First-principles data

crystal; space group; system; theory; result; observed
rock-salt gallium(III) arsenide; -; -; DFT-PBEsol; "electronic density of states near the Fermi level (within about 0.2 eV) 0.575 states/eV per atom; mean carrier speed at the Fermi energy 9.420 10⁵ m/s"; -
wurtzite MgTe; P63mc; -; DFT-PBE; "a-axis lattice constant 4.607 Å; unit-cell edge length c 7.499 Å; theoretical density 3.659 g/cm³; mean nearest-neighbour (NN) spacing 2.817 Å"; a = 4.54, c = 7.39 Å (wurtzite, 298 K), density 3.86 g/cm³ (wurtzite, calculated (X-ray) density)
wolfram; -; -; CHGNet 0.3.0 (machine-learned potential); "v_L (polycrystal) 4.215 km/s; polycrystalline shear wave velocity 1.684 km/s; Debye temperature derived from elastic moduli 224.7 K"; longitudinal speed of sound 5.41 km/s (bulk (plate) velocity, drawn), transverse speed of sound 2.887 km/s (293 K, annealed), Debye temperature 383 K (A2)
GeSi₃O₈; C2/m, no. 12; (010) plane strained biaxially by +2.25%, remaining dimensions unchanged; GW (G₀W₀@PBE); computed E_g^dir 5.623 eV; -